Mg2ZnCdS3Se [P4/mmm] / GGA-PBEsol (remark: doubtful: the cell and its end members may not have kept one structure) / formation energy referenced to the P4/mmm phases of Mg2Cd2S3Se and Mg2Zn2S3Se: 22.59 meV atom⁻¹